We ran revTPSS on Au$_5$Sc in P-62m and found that its formation energy is -0.39 eV per atom.
We ran DFT (PBEsol) on MgSrS$_2$ in P4/mmm and found that its formation energy is -1.67 eV per atom.
When AgBiSeS in P3m1 is calculated with DFT-LDA, the formation energy is -0.22 eV per atom.
We ran DFT (PBEsol) on Cu$_2$ScYTe$_4$ in P2/m and found that its formation energy is -0.82 eV per atom.
When Hf$_3$SiC in Pm-3m is calculated with DFT (PBEsol), the formation energy is -0.45 eV per atom.
We ran DFT (PBEsol) on GaAl5N3As3 in P3m1 and found that its formation energy is -0.53 eV per atom.
When orthorhombic CaCl2 in Pnnm is calculated with r2SCAN meta-GGA, the formation energy is -2.72 eV per atom. As measured, it has a formation enthalpy of -795.8 kJ/mol, or -2.749 eV/atom (hydrophilite, 298.15 K).
When HfN (hafnium nitride) in P6$_3$/mmc is calculated with SCAN, the formation energy is -1.95 eV per atom. In the lab, HfN (cubic, Fm-3m) shows a formation enthalpy of -88.24 kcal/mol, or -1.913 eV/atom.
When La2Sn2Te in R-3m is calculated with PET-OMat-S (machine-learned potential), the formation energy is -0.96 eV per atom.
We ran DFT (PBEsol) on InCu$_3$Y$_2$ in Cm and found that its formation energy is -0.30 eV per atom.
When BaB$_2$C$_2$ in I4/mcm is calculated with r2SCAN meta-GGA, the formation energy is -0.35 eV per atom.
When GaAlAsSb in Cc is calculated with DFT (PBEsol), the formation energy is -0.23 eV per atom.